Calculated properties

corundum (aluminium oxide), Cu_{i}-N_{O} complex, charge +1, C1 symmetry; PBEsol at r²SCAN's lattice; average distance between the defect N and its 2 neighbouring Al atoms in a supercell of 80 lattice sites sampled at a single k-point: 1.905 Å